Q: What does ωB97M-V/SMD//B3LYP-D4 give for the aqueous cleavage of the Zn-O bond of Zn(OH)(H2O)2-OZn(OH)(H2O)2 (a cluster model of an oxide of In, Ga, Zn or Sn, such as IGZO or ITO) by HO2⁻ (keeping its O-O bond) (3 additional explicit water molecules, 1 M etchant, pathway in which the metal first binds the incoming group) (remark: this method missed its lab check; includes the metal's uptake of water; the metal may hold too few waters; forms with a further bridge, which can be much lower, were left out)?
A: The ΔE_elec of TS1 (Zn–O formation, H transfer) vs. separated reactants is -99.4 kJ mol⁻¹.

Q: What does ωB97M-V/SMD//B3LYP-D4 give for HF attack on a Zr(OH)2F-OZr(OH)3 cluster representing ZrO2 with Zr–O bond rupture in aqueous medium (3 additional explicit water molecules, 1 M etchant, pathway in which the metal first binds the incoming group) (remark: this method missed its lab check; includes the metal's uptake of water; the metal may hold too few waters; forms with a further bridge, which can be much lower, were left out)?
A: The electronic energy change from the separated reactants to the first transition state (forming the Zr-F bond) is -131.0 kJ mol⁻¹, the relative electronic energy of IM1 with the bond uncleaved and a new non-water group on the metal center (separated reactants as zero) is -202.2 kJ mol⁻¹, the electronic energy change from the isolated reactants to transition state 2 (2 transfers of hydrogen) is -134.7 kJ mol⁻¹, the Eel(INT2) − Eel(separated reactants) with the bond intact and a new non-H2O ligand on the metal is -199.7 kJ mol⁻¹ and the ΔE(TS3, Zr–O cleavage) relative to isolated reactants is -147.4 kJ mol⁻¹.